Relaxed structures from a DFT study of randomly placed interstitial C atoms in CoSi2 (Fm-3m); 2.9 per 100 lattice sites, begun on the site that a learned potential chose

They can include metastable forms, forms that only their symmetry keeps from distorting, and reference structures, such as a clean host or a free molecule. Many lattices were held, and may come from another functional. Learned potentials proposed many of the starting structures, and made any amorphous part.

A periodic cell (6 C, 69 Co and 138 Si atoms), relaxed in PBEsol with the lattice free:
213
Lattice="5.403 -8.0439 8.0022 -10.7038 -7.9662 -2.6578 8.0659 -8.0205 -10.6201" pbc="T T T"
Si -1.439 -14.77 -12.107
Si -1.47 -17.177 -11.772
C -2.932 -13.416 -10.772
Co 2.998 -12.644 -10.841
Co -0.734 -13.313 -10.667
Co 5.103 -10.734 -10.747
Co -0.083 -15.964 -10.632
C 2.709 -14.438 -10.458
Si -3.979 -14.62 -9.354
Si 6.54 -9.41 -9.38
Si -1.396 -17.388 -9.262
Si 1.35 -17.356 -9.27
Si 6.6 -12.04 -9.336
Si 1.429 -11.867 -9.275
Si 3.969 -9.274 -9.29
Si 4.133 -14.833 -9.197
Si 1.358 -14.853 -9.142
Si -1.304 -14.809 -9.112
Si 4.078 -11.92 -9.091
Si -1.245 -11.79 -9.129
Co 0.079 -13.325 -8.109
Co 7.979 -10.714 -8.093
Co -0.02 -18.648 -7.984
Co -2.714 -15.97 -7.989
Co -5.271 -13.3 -8.009
Co -2.71 -10.702 -8.001
Co 5.396 -7.974 -8.003
Co 2.708 -16.085 -7.866
Co 5.338 -13.372 -7.943
Co 2.709 -10.596 -7.896
Si 3.927 -19.917 -6.658
Si -6.608 -11.972 -6.664
Si -1.257 -9.4 -6.706
Si 6.685 -9.366 -6.668
Si -4.019 -9.35 -6.696
Si 4.036 -6.652 -6.659
Si 1.28 -19.958 -6.628
Si 1.307 -17.355 -6.59
Si 4.044 -17.355 -6.569
Si -1.346 -17.307 -6.619
Si -3.998 -14.654 -6.613
Si -1.302 -14.653 -6.617
Si 1.363 -14.666 -6.599
Si 4.02 -14.684 -6.582
Si 6.714 -14.689 -6.613
Si -3.998 -11.99 -6.584
Si -1.301 -12.024 -6.621
Si 1.385 -12.019 -6.648
Si 4.024 -11.994 -6.583
Si 6.716 -12.037 -6.626
Si 9.366 -12.035 -6.618
Si 1.342 -9.284 -6.624
Si 4.087 -9.306 -6.619
Co -2.546 -8.041 -5.46
Co 0.004 -15.976 -5.299
Co 5.357 -16.002 -5.27
Co 8.057 -13.356 -5.296
Co -2.627 -13.344 -5.307
Co 2.687 -13.342 -5.303
Co 0.059 -10.707 -5.332
Co 5.408 -10.689 -5.313
Co 2.734 -7.994 -5.32
Co 2.647 -18.673 -5.247
Co -5.329 -10.663 -5.146
Si -3.671 -9.432 -4.252
Si 4.066 -19.812 -4.117
Si -1.128 -6.806 -4.103
Si -3.658 -6.682 -4.101
Si 6.691 -17.27 -3.973
Si 9.271 -17.346 -4.033
Si -3.961 -14.698 -3.957
Si 6.711 -14.658 -3.959
Si 9.375 -14.686 -3.957
Si 11.994 -14.693 -4.004
Si -6.578 -12.149 -4.011
Si -1.28 -12.007 -3.97
Si 1.379 -12.009 -3.964
Si 4.065 -12.022 -3.971
Si 6.719 -12.013 -3.963
Si -1.199 -9.364 -4.007
Si 1.443 -9.381 -4.008
Si 6.727 -9.369 -3.965
Si 4.061 -9.348 -3.99
Si 1.429 -6.665 -4.013
Si 4.095 -6.69 -3.998
Si 1.407 -4.004 -4.016
Si 1.388 -20.06 -3.936
Si -1.284 -17.356 -3.946
Si 1.33 -17.287 -3.947
Si 3.972 -17.25 -3.94
Si -1.31 -14.663 -3.949
Si 1.353 -14.657 -3.949
Si 4.016 -14.647 -3.94
Si -3.931 -12.076 -3.946
Si 9.394 -12.041 -3.945
Si 6.586 -19.929 -3.791
Si -6.864 -9.653 -3.809
Co -2.277 -5.371 -2.823
Co 0.134 -8.046 -2.672
Co 2.765 -5.342 -2.661
Co 0.096 -18.725 -2.637
Co 5.343 -18.618 -2.638
Co -2.621 -16.02 -2.621
Co 2.661 -15.973 -2.592
Co 8.036 -16.031 -2.638
Co -5.346 -13.359 -2.624
Co 10.767 -13.383 -2.605
Co 0.027 -13.325 -2.619
Co 5.39 -13.341 -2.625
Co 2.746 -10.691 -2.65
Co 8.069 -10.692 -2.638
Co -2.649 -10.646 -2.646
Co -5.049 -9.323 -2.623
Co 5.393 -8.041 -2.642
C -4.666 -7.43 -2.644
C -7.908 -10.652 -2.457
Si -3.664 -4.09 -1.712
Si 1.333 -4.195 -1.531
Si -6.724 -11.978 -1.388
Si 1.411 -20.042 -1.341
Si -1.273 -17.365 -1.328
Si 1.35 -17.329 -1.284
Si 4.012 -17.272 -1.285
Si 6.739 -17.333 -1.253
Si -3.957 -14.672 -1.304
Si -1.296 -14.68 -1.319
Si 1.338 -14.662 -1.27
Si 4.055 -14.657 -1.293
Si 6.725 -14.659 -1.3
Si 9.383 -14.705 -1.304
Si 12.057 -14.726 -1.332
Si -3.983 -12.023 -1.346
Si -1.28 -11.967 -1.341
Si 1.408 -12.007 -1.318
Si 4.067 -12.005 -1.296
Si 6.741 -12.022 -1.295
Si 9.396 -12.03 -1.312
Si 1.449 -9.356 -1.308
Si 4.077 -9.372 -1.296
Si 6.731 -9.363 -1.312
Si -6.875 -9.344 -1.283
Si -1.181 -9.329 -1.326
Si 4.068 -6.751 -1.329
Si -1.173 -6.713 -1.327
Si 1.429 -6.722 -1.305
Si -1.289 -3.962 -1.295
Si -3.853 -6.608 -1.171
Si -3.648 -9.416 -1.033
Si -6.799 -6.502 -1.002
Co -5.378 -10.585 -0.137
Co 0.808 -2.656 -0.061
Co 5.41 -16.004 0.024
Co 8.095 -13.358 0.032
Co -2.623 -13.295 -0.01
Co 2.713 -13.328 0.036
Co 0.09 -10.661 0.017
Co 0.039 -5.253 0.008
Co -0.021 -16.039 0.099
Co 5.41 -10.676 0.051
Co -2.499 -7.951 0.063
Co 2.758 -8.012 0.054
Si -1.206 -14.556 1.246
Si 1.426 -14.709 1.333
Si 4.119 -14.631 1.309
Si -1.267 -11.952 1.259
Si 1.385 -12.007 1.345
Si 6.779 -12.005 1.339
Si -6.708 -11.925 1.293
Si -4.066 -11.941 1.26
Si 1.378 -6.711 1.335
Si 6.785 -14.704 1.358
Si -3.955 -14.506 1.401
Si 4.072 -12.003 1.35
Si 9.435 -12.046 1.364
Si -1.262 -9.354 1.362
Si 6.765 -9.371 1.361
Si -4.009 -9.322 1.388
Si 1.396 -9.339 1.355
Si 4.103 -9.326 1.401
Si 4.104 -6.733 1.414
Si -1.248 -6.611 1.385
Si -1.282 -17.39 1.475
Si 1.309 -4.168 1.494
Co -2.701 -10.656 2.642
Co 2.719 -5.332 2.649
Co 5.458 -13.329 2.675
Co -5.438 -13.234 2.668
Co 8.127 -10.694 2.72
Co 2.705 -10.641 2.723
Co 0.028 -8.004 2.682
Co 0.067 -13.409 2.771
Co 5.514 -8.014 2.822
C -2.448 -16.694 2.927
Co -2.228 -14.798 3.181
Si -1.708 -12.29 3.632
Si -4.086 -17.064 3.758
Si 1.647 -12.196 3.857
Si 4.208 -11.914 3.926
Si 6.757 -9.457 3.981
Si -1.373 -9.299 3.991
Si 1.297 -9.343 4.009
Si 4.05 -9.324 4.039
Si 1.348 -6.656 3.999
Si 4.006 -6.678 4.011
Si -4.214 -14.473 4.05
Si -0.669 -14.48 4.663
Co -0.189 -12.157 5.134
C -0.144 -10.162 5.27
Co 2.628 -8.031 5.317
Co -2.64 -13.37 5.421
Co 5.414 -10.666 5.421
Si 3.872 -9.4 6.636
Co 5.311 -8.099 7.926

A periodic cell (6 C, 69 Co and 138 Si atoms), relaxed in PBEsol with the lattice free:
213
Lattice="5.3979 -8.0345 8.0037 -10.7172 -7.9747 -2.6603 8.07 -8.0184 -10.6374" pbc="T T T"
Si -1.526 -14.744 -12.089
Si -1.521 -17.171 -11.788
C -2.916 -13.517 -10.872
Co 3.041 -12.648 -10.823
Co 5.108 -10.734 -10.754
Co -0.719 -13.314 -10.672
Co -0.12 -15.988 -10.648
C 2.668 -14.437 -10.501
Si -3.969 -14.606 -9.396
Si 6.534 -9.412 -9.39
Si -1.416 -17.397 -9.271
Si 1.334 -17.354 -9.296
Si 6.603 -12.047 -9.35
Si 1.441 -11.874 -9.268
Si 3.963 -9.273 -9.296
Si 1.339 -14.85 -9.167
Si 4.107 -14.819 -9.235
Si -1.299 -14.815 -9.112
Si 4.084 -11.895 -9.078
Si -1.251 -11.796 -9.14
Co 0.078 -13.324 -8.107
Co 7.969 -10.716 -8.099
Co -0.029 -18.652 -7.997
Co -2.724 -15.966 -7.996
Co 5.329 -13.376 -7.956
Co -5.276 -13.309 -8.022
Co -2.708 -10.695 -8.007
Co 5.387 -7.978 -8.008
Co 2.697 -16.079 -7.891
Co 2.708 -10.59 -7.887
Si 3.92 -19.918 -6.681
Si -6.618 -11.983 -6.672
Si -1.257 -9.388 -6.714
Si 6.685 -9.355 -6.67
Si -4.01 -9.339 -6.708
Si 4.04 -6.652 -6.666
Si 1.271 -19.961 -6.64
Si 1.301 -17.355 -6.607
Si 4.036 -17.352 -6.589
Si -1.353 -17.307 -6.63
Si -4.009 -14.654 -6.62
Si 1.361 -14.668 -6.607
Si 4.011 -14.69 -6.597
Si 6.712 -14.692 -6.632
Si -1.31 -14.649 -6.62
Si -4.006 -11.985 -6.591
Si -1.306 -12.018 -6.626
Si 1.381 -12.013 -6.641
Si 4.025 -11.994 -6.579
Si 6.707 -12.037 -6.637
Si 9.368 -12.032 -6.628
Si 1.337 -9.281 -6.625
Si 4.087 -9.302 -6.614
Co -2.546 -8.03 -5.466
Co 2.646 -18.68 -5.262
Co -0.001 -15.976 -5.307
Co 5.358 -16.009 -5.288
Co 8.053 -13.356 -5.314
Co -2.64 -13.338 -5.314
Co 2.685 -13.343 -5.306
Co 0.051 -10.699 -5.33
Co 5.41 -10.686 -5.315
Co 2.732 -7.99 -5.321
Co -5.34 -10.651 -5.164
Si -3.677 -9.426 -4.268
Si 4.084 -19.803 -4.14
Si -1.13 -6.788 -4.104
Si -3.663 -6.679 -4.107
Si -1.294 -17.354 -3.958
Si 1.33 -17.291 -3.965
Si 3.975 -17.253 -3.953
Si 6.696 -17.279 -3.993
Si 9.278 -17.336 -4.048
Si -3.975 -14.692 -3.964
Si -1.319 -14.661 -3.959
Si 1.347 -14.657 -3.956
Si 6.708 -14.661 -3.975
Si 9.374 -14.682 -3.978
Si 11.993 -14.679 -4.03
Si 4.021 -14.647 -3.951
Si -6.613 -12.115 -4
Si -3.949 -12.067 -3.953
Si -1.294 -12 -3.973
Si 1.373 -12.005 -3.967
Si 4.062 -12.017 -3.975
Si 6.723 -12.01 -3.972
Si 9.388 -12.032 -3.96
Si -1.207 -9.354 -4.007
Si 1.438 -9.376 -4.007
Si 6.726 -9.357 -3.972
Si 4.062 -9.343 -3.99
Si 1.429 -6.662 -4.013
Si 4.097 -6.685 -4.004
Si 1.41 -4.002 -4.023
Si 1.402 -20.089 -3.93
Si -6.888 -9.612 -3.874
Si 6.602 -19.963 -3.775
Co -2.298 -5.366 -2.816
Co 0.093 -18.726 -2.654
Co 8.035 -16.031 -2.657
Co 2.742 -10.687 -2.654
Co -2.668 -10.637 -2.652
Co -5.08 -9.312 -2.658
Co 0.126 -8.04 -2.67
Co 2.769 -5.337 -2.66
Co 5.352 -18.628 -2.648
Co -2.633 -16.016 -2.628
Co 2.662 -15.975 -2.606
Co -5.36 -13.35 -2.631
Co 10.759 -13.374 -2.625
Co 0.016 -13.322 -2.628
Co 5.392 -13.336 -2.637
Co 8.07 -10.681 -2.647
Co 5.393 -8.031 -2.643
C -4.66 -7.426 -2.646
C -7.904 -10.683 -2.549
Si -3.678 -4.068 -1.713
Si 1.329 -4.199 -1.53
Si 12.016 -14.754 -1.379
Si -6.741 -11.978 -1.4
Si -4 -12.013 -1.35
Si 1.357 -19.985 -1.297
Si -1.283 -17.365 -1.343
Si 1.342 -17.316 -1.297
Si 4.019 -17.272 -1.299
Si 6.742 -17.329 -1.261
Si -3.973 -14.667 -1.312
Si -1.31 -14.67 -1.327
Si 1.334 -14.657 -1.283
Si 4.052 -14.653 -1.307
Si 6.727 -14.655 -1.315
Si 9.375 -14.698 -1.32
Si -1.296 -11.965 -1.348
Si 1.4 -12.005 -1.327
Si 4.067 -12 -1.302
Si 6.741 -12.012 -1.305
Si 9.403 -12.02 -1.327
Si -6.916 -9.357 -1.32
Si 1.443 -9.356 -1.309
Si 4.074 -9.365 -1.301
Si 6.733 -9.352 -1.317
Si -1.2 -9.327 -1.327
Si -1.186 -6.712 -1.329
Si 1.427 -6.721 -1.306
Si 4.069 -6.737 -1.326
Si -1.293 -3.97 -1.293
Si -3.851 -6.589 -1.182
Si -3.685 -9.394 -1.054
Si -6.834 -6.575 -1.025
Co -5.409 -10.574 -0.153
Co 0.812 -2.666 -0.052
Co 5.412 -15.995 0.008
Co 8.098 -13.351 0.015
Co -2.641 -13.29 -0.014
Co 2.71 -13.324 0.026
Co 0.077 -10.662 0.011
Co 5.41 -10.668 0.044
Co 0.031 -5.264 0.011
Co -0.03 -16.03 0.085
Co -2.521 -7.95 0.059
Co 2.759 -8.011 0.053
Si -1.223 -14.555 1.24
Si 1.418 -14.699 1.324
Si 6.786 -14.695 1.347
Si 4.122 -14.625 1.299
Si -1.279 -11.952 1.258
Si 1.374 -12.008 1.337
Si 4.071 -11.998 1.341
Si 6.779 -12 1.326
Si 9.432 -12.04 1.347
Si -6.72 -11.922 1.292
Si -4.083 -11.933 1.251
Si 1.387 -9.337 1.347
Si 1.377 -6.713 1.336
Si -1.284 -17.398 1.433
Si -3.973 -14.507 1.389
Si 6.767 -9.363 1.358
Si -4.025 -9.318 1.375
Si -1.273 -9.349 1.357
Si 4.103 -9.324 1.399
Si 4.106 -6.727 1.409
Si -1.263 -6.618 1.385
Si 1.285 -4.175 1.508
Co -2.714 -10.655 2.638
Co 2.72 -5.321 2.644
Co 5.463 -13.323 2.66
Co -5.445 -13.238 2.664
Co 8.133 -10.695 2.701
Co 2.698 -10.641 2.716
Co 0.024 -8.006 2.68
C -2.528 -16.711 2.847
Co 0.05 -13.411 2.771
Co 5.518 -8.013 2.818
Co -2.253 -14.832 3.171
Si -1.72 -12.287 3.637
Si -4.13 -17.078 3.761
Si 1.628 -12.185 3.854
Si 4.2 -11.924 3.917
Si 6.777 -9.445 3.989
Si -1.374 -9.303 3.989
Si 1.295 -9.34 4.008
Si 4.053 -9.324 4.034
Si 1.346 -6.654 3.994
Si 4.01 -6.673 4.006
Si -4.228 -14.481 4.063
Si -0.69 -14.501 4.652
Co -0.206 -12.155 5.14
C -0.136 -10.161 5.271
Co 2.628 -8.026 5.312
Co -2.646 -13.386 5.428
Co 5.403 -10.674 5.413
Si 3.863 -9.401 6.631
Co 5.289 -8.102 7.916

A periodic cell (6 C, 69 Co and 138 Si atoms), relaxed in PBEsol with the lattice free:
213
Lattice="8.0092 8.0317 -5.3403 -10.6712 8.0283 -2.6637 -0.0044 8.0305 13.3425" pbc="T T T"
Si -4 14.777 -6.662
Si -1.332 14.76 -6.687
Si 1.526 11.978 -6.466
Co 0 10.66 -5.44
Co -2.646 13.432 -5.247
Si -4.205 14.689 -4.188
Si -1.111 14.675 -4.171
Si 3.998 6.736 -3.958
Si -4.018 9.323 -4
Si -1.318 9.335 -4.006
Si 1.324 9.387 -3.978
Si 3.993 9.413 -3.996
Si 6.662 9.405 -4.019
Si -1.322 11.947 -3.959
Si -6.659 12.039 -4.024
Si -4.003 11.955 -4.007
Si 1.317 12.046 -3.976
Si 4 12.061 -4.002
Si 1.371 14.732 -3.971
Co 2.666 5.359 -2.664
Co 0.003 8.026 -2.679
Co -2.663 10.623 -2.677
Co -8 10.721 -2.683
Co 2.639 10.744 -2.67
Co -5.255 13.372 -2.691
Co -0.065 13.362 -2.669
Co -2.662 14.375 -2.673
C -2.651 16.446 -2.664
Co -10.658 8.031 -2.643
Co -5.363 8.013 -2.643
Co 5.333 8.117 -2.634
Si 3.963 6.699 -1.352
Si -6.645 12.028 -1.416
Si -3.989 11.951 -1.364
Si -3.998 17.36 -1.368
Si -1.36 17.383 -1.37
Si -3.988 4.025 -1.341
Si -1.34 4.025 -1.336
Si 1.32 4.025 -1.349
Si -6.697 6.727 -1.327
Si -3.986 6.695 -1.325
Si -1.339 6.682 -1.33
Si 1.308 6.68 -1.323
Si -3.997 9.328 -1.317
Si -1.332 9.319 -1.31
Si -9.34 9.413 -1.346
Si -6.673 9.39 -1.338
Si 1.339 9.358 -1.339
Si 3.952 9.407 -1.323
Si 6.694 9.393 -1.307
Si -1.315 11.928 -1.338
Si 1.324 12.032 -1.312
Si 4.005 12.033 -1.33
Si 1.376 14.708 -1.347
Si -4.218 14.627 -1.178
Si -1.116 14.651 -1.166
Co -2.641 13.353 -0.097
Co -2.722 18.699 -0.056
Co -2.68 2.688 -0.025
Co -0.021 5.343 -0.006
Co -5.369 5.405 -0.009
Co -2.664 8.003 0.015
Co 2.67 8.006 -0.008
Co -8.022 8.086 0.019
Co -5.322 10.713 0.012
Co 0.01 10.671 0.011
Co 5.346 10.687 0.044
Co 2.67 13.371 0.016
Co -0.025 16.117 -0.003
Co -5.303 16.056 0.069
Si -6.821 11.89 1.115
Si -6.86 14.722 1.129
Si -3.779 14.722 1.202
Si -1.353 4.011 1.335
Si 1.285 3.993 1.302
Si -3.99 6.685 1.344
Si -1.344 6.666 1.348
Si 1.3 6.675 1.302
Si 3.957 6.666 1.272
Si -6.637 9.344 1.345
Si -3.997 9.334 1.339
Si -1.313 9.321 1.326
Si 1.339 9.334 1.336
Si 3.992 9.33 1.323
Si -3.928 12.005 1.302
Si -1.322 11.994 1.32
Si 1.319 12.018 1.316
Si -9.413 12.068 1.313
Si 4 12.054 1.32
Si 6.596 12.086 1.344
Si -1.29 14.703 1.327
Si 1.323 14.712 1.273
Si 4.002 14.699 1.315
Si 1.341 17.417 1.308
Si -1.239 19.95 1.276
Si -9.344 9.413 1.359
Si -4.03 17.419 1.393
Si -1.36 17.387 1.362
Si -3.784 19.912 1.38
C 5.309 13.403 2.287
Co 2.649 5.299 2.62
Co 2.691 10.702 2.628
Co 2.66 16.062 2.631
Co -2.661 21.459 2.631
Co -0.019 2.668 2.699
Co -2.68 5.34 2.691
Co -5.339 8.019 2.689
Co 0.011 7.997 2.675
Co -2.64 10.655 2.657
Co -7.96 10.764 2.714
C -4.757 13.133 2.686
Co -0.012 13.351 2.705
Co -5.335 15.133 2.653
Co -2.723 16.059 2.717
Co -0.007 18.657 2.826
Si -6.213 12.176 3.483
Si -1.484 14.617 3.813
Si 1.482 14.608 3.779
Si -1.542 19.999 3.793
Si -9.516 11.945 3.869
Si -1.367 4.022 4.022
Si -4.009 6.669 4.005
Si -1.37 6.699 4.005
Si 1.298 6.667 3.993
Si -1.336 9.3 4.007
Si 1.377 9.297 3.988
Si -6.651 9.362 3.999
Si -4.019 9.366 3.992
Si 4.029 9.4 4.011
Si -1.274 11.914 4.002
Si -3.797 11.989 4.045
Si 1.312 11.96 3.997
Si 1.303 17.292 4.049
Si -6.651 17.462 3.996
Si -4.012 17.487 4.017
Si 3.802 11.888 4.056
Si 3.851 14.944 4.084
Si -1.32 17.295 4.075
Si -4.011 20.119 4.1
Si -6.906 14.58 4.205
Si -3.862 14.639 4.188
Co 5.36 13.396 4.345
Co -7.695 12.462 4.986
Co -5.397 10.856 5.239
Co -5.333 15.992 5.203
Co 2.798 7.975 5.33
Co 0.045 10.605 5.333
Co 2.666 13.396 5.329
C 0.025 16.298 5.346
Co 2.56 18.697 5.341
Co -0.038 5.397 5.4
Co -2.732 8.032 5.361
Co 5.34 10.874 5.362
Co -2.537 13.325 5.377
Co 0.01 14.271 5.359
Co 5.319 16.023 5.362
Co -2.571 18.722 5.368
Co -0.039 19.749 5.363
C -8.244 14.183 5.508
Si 1.282 6.798 6.647
Si -4.061 9.434 6.623
Si -1.406 9.391 6.65
Si -4.03 17.377 6.639
Si -1.413 6.708 6.67
Si 1.39 9.335 6.666
Si -1.291 11.927 6.695
Si 1.357 11.961 6.671
Si -4.002 12.088 6.695
Si -4.034 14.718 6.697
Si 6.679 14.743 6.729
Si -6.71 14.845 6.685
Si -1.308 17.31 6.656
Si 1.307 17.311 6.661
Si -6.666 17.375 6.663
Si 4 17.42 6.685
Si -4.03 20.074 6.718
Si -6.614 11.925 6.808
Si 3.977 12.087 6.764
Si 4.041 14.737 6.751
Si -9.404 14.892 6.765
Si -1.509 14.62 6.901
Si 1.547 14.63 6.882
Si -1.549 20.015 6.916
Co 0.028 13.359 7.937
Co -0.072 8.089 7.953
Co -2.733 10.722 8.013
Co 2.683 10.688 8.032
Co -5.443 13.472 8.005
Co -2.669 16.069 7.983
Co 2.653 16.095 8.022
Co -5.339 18.693 7.978
Co 5.358 13.409 8.078
Co -8.023 16.09 8.074
Si -6.501 12.011 9.213
Si -1.377 9.444 9.347
Si 1.317 9.406 9.337
Si -1.336 12.066 9.327
Si 1.332 12.05 9.349
Si -1.191 6.938 9.383
Si -4.02 9.42 9.352
Si -4.01 12.073 9.354
Si 3.989 12.052 9.365
Si -4.017 14.746 9.361
Si -1.326 14.705 9.386
Si 1.328 14.717 9.385
Si -9.329 14.761 9.388
Si -6.729 14.764 9.418
Si -6.666 17.419 9.359
Co -0.028 10.726 10.658
Co -2.692 13.382 10.661
C -8.065 13.794 10.725
Si -1.332 9.384 12.013
Si 1.297 9.415 12.022

A periodic cell (6 C, 69 Co and 138 Si atoms), relaxed in PBEsol with the lattice free:
213
Lattice="10.6602 -2.6597 8.0151 2.6772 13.3481 0.0004 -5.3394 2.667 13.3734" pbc="T T T"
Co 2.702 13.338 0.053
Si 1.351 1.35 1.33
Si 1.378 3.985 1.336
Si 1.319 9.346 1.333
Si 1.348 6.72 1.364
Si 4.009 11.981 1.383
Co 2.631 0.044 2.677
Co -0.033 2.657 2.656
Co 2.629 5.3 2.665
Co 5.35 8.009 2.686
Co 2.635 10.654 2.704
Si 4.078 1.153 3.828
Si 4.088 4.212 3.81
Si -1.355 1.267 3.979
Si 1.307 1.339 4.014
Si 1.361 3.972 4.016
Si 1.332 6.694 3.971
Si 3.992 6.712 3.996
Si 6.643 6.674 4.01
Si 1.29 9.357 4.005
Si 4.03 9.365 4.001
Si 6.661 9.355 4.003
Si 1.306 11.959 4.017
Si 4.015 11.983 3.995
Si 6.683 11.991 4.009
C -0.004 10.672 5.005
C 2.253 2.674 5.326
Co 5.344 5.275 5.329
Co 0.005 5.358 5.29
Co 2.651 8.029 5.286
Co 2.658 13.328 5.291
Co 5.346 0.066 5.367
Co 4.314 2.694 5.362
Co 8.01 8.067 5.363
Co 5.358 10.694 5.369
Si 9.336 1.324 6.63
Si 1.305 1.354 6.62
Si 6.74 1.368 6.618
Si 6.761 4.024 6.646
Si 3.987 6.719 6.647
Si 6.651 -1.329 6.666
Si -1.35 1.368 6.662
Si -1.33 3.992 6.662
Si 1.313 3.991 6.65
Si 9.374 4.04 6.651
Si -1.313 6.664 6.651
Si 1.291 6.679 6.657
Si 6.672 6.664 6.668
Si 9.354 6.657 6.7
Si 1.539 9.144 6.749
Si 4.01 9.376 6.66
Si 6.703 9.38 6.675
Si 9.311 9.408 6.681
Si 3.998 11.983 6.67
Si 6.697 11.979 6.666
Si 1.531 12.221 6.768
Si 4.057 1.156 6.864
Si 4.045 4.247 6.874
Co 0.019 10.668 7.05
C 8.004 10.737 7.627
Co 5.335 2.724 7.933
Co 2.611 0.005 7.964
Co 8.012 -0.014 8.021
Co 0.01 2.661 7.968
Co 8.025 5.336 8.025
Co 2.577 5.359 7.997
Co 5.339 8.033 7.955
Co 10.64 8.044 7.966
Co -0.014 8.119 8.017
Co 2.576 10.672 8.041
Co 10.673 2.723 8.062
Co 0.026 13.314 8.056
Si 6.438 1.294 9.117
Si 9.53 1.257 9.143
Si -1.319 4.004 9.28
Si 6.668 4.029 9.333
Si -1.325 6.691 9.272
Si 3.973 6.692 9.328
Si 6.669 6.658 9.335
Si 3.947 9.348 9.345
Si 9.347 -1.424 9.384
Si 6.892 -1.19 9.444
Si 1.28 1.347 9.37
Si -1.321 1.354 9.373
Si 3.934 1.398 9.376
Si 1.288 4.016 9.366
Si 3.953 4.042 9.377
Si 9.304 4.013 9.375
Si 1.302 6.706 9.366
Si 9.313 6.668 9.355
Si 9.499 9.146 9.408
Si 6.459 9.159 9.407
Si 12.031 9.322 9.357
Si -1.285 12.02 9.449
Si 3.926 12.021 9.36
Si 6.439 12.227 9.426
Si -1.341 9.328 9.46
Si 1.315 9.345 9.458
Si 1.334 12.018 9.468
Co 7.977 10.698 9.687
Co 7.964 0.963 10.632
C 7.957 3.033 10.624
Co 5.351 -0.042 10.654
Co 2.639 2.68 10.686
Co -2.645 2.752 10.686
Co 5.336 5.339 10.662
Co -0.085 5.359 10.687
Co 10.616 5.37 10.699
Co -2.655 7.905 10.724
Co 2.678 8.003 10.718
Co 7.985 8.097 10.72
Co 10.572 10.599 10.731
Co 5.379 10.699 10.681
Co 2.668 13.366 10.736
Co -0.013 10.678 10.782
Co -2.66 5.344 11.746
Si 3.929 1.34 12.032
Si -4.176 3.791 11.985
Si -1.125 3.811 11.963
Si 1.35 4.016 12.03
Si 3.97 4.04 12.017
Si 6.682 4.006 11.957
Si 9.302 3.982 11.952
Si 1.369 6.672 12.038
Si 4.004 6.658 12.043
Si 6.628 6.692 12.002
Si 9.336 6.72 12.007
Si -1.114 6.872 11.984
Si 4.006 9.355 12.001
Si 4.012 12.037 12.033
Si -1.301 14.662 12.042
Si 1.312 1.35 12.076
Si 1.341 9.347 12.091
Si 6.612 9.348 12.061
Si 9.346 9.296 12.13
Si -1.343 9.364 12.086
Si -1.342 12.046 12.085
Si 1.332 12.024 12.084
Si 6.661 12.03 12.08
Si 9.293 11.956 12.086
Si 1.335 14.659 12.067
Si 6.448 1.25 12.182
Si 9.504 1.271 12.178
Co 7.994 0.002 13.268
Co 5.335 2.707 13.291
Co 8.024 5.342 13.256
Co -0.021 2.705 13.443
Co 2.63 5.327 13.377
Co 5.317 7.99 13.448
Co -2.682 10.691 13.378
Co 2.699 10.728 13.388
Co 7.976 10.677 13.43
Co 5.34 13.342 13.404
Co -0.007 13.365 13.4
Co -0.003 7.989 13.457
C -2.693 5.35 13.793
Si 6.799 9.243 14.548
Si 3.815 9.288 14.517
Si 6.676 3.996 14.632
Si 1.333 1.348 14.732
Si 6.652 1.347 14.692
Si 4.011 1.353 14.688
Si -1.36 4.042 14.701
Si 1.358 4.001 14.745
Si 4.004 3.981 14.68
Si 9.126 6.501 14.738
Si -1.345 6.645 14.696
Si 3.984 6.586 14.701
Si 6.645 6.601 14.681
Si -1.362 9.373 14.732
Si 1.317 9.353 14.736
Si -1.336 12.014 14.728
Si 1.322 12.027 14.726
Si 4.021 12.03 14.742
Si 9.364 12.071 14.714
Si 1.334 14.669 14.737
Si 1.372 6.673 14.753
Si 6.63 12.027 14.756
Si 9.175 9.561 14.858
Co 5.324 -0.01 16.023
Co 8.02 2.673 15.953
Co 5.36 5.285 16.009
Co 2.711 2.652 16.054
Co -0.003 5.348 16.107
Co 2.773 8.019 16.055
Co 8.008 7.987 16.063
Co 5.309 9.009 16.087
C 5.335 11.062 16.051
Co 2.689 13.333 16.07
Si 6.675 1.345 17.298
Si 6.693 3.975 17.301
Si 4.03 1.336 17.389
Si 1.332 1.356 17.367
Si 1.413 4.001 17.363
Si 4.057 3.966 17.361
Si 4.06 6.606 17.354
Si 6.691 6.584 17.381
Si 1.428 6.681 17.366
Si 4.036 12.018 17.365
Si 6.649 12.05 17.367
Si 9.361 12.053 17.391
Si 3.793 9.291 17.605
Si 6.885 9.294 17.567
Co 5.369 8.012 18.624
Co 5.436 2.664 18.73
Co 2.739 5.335 18.701
Co 7.997 10.754 18.708
Co 5.315 13.367 18.725
Si 3.994 1.33 20.036
Si 6.469 4.228 19.988
Si 6.677 6.731 20.042
Si 6.665 9.375 20.076
Si 6.679 12.042 20.07
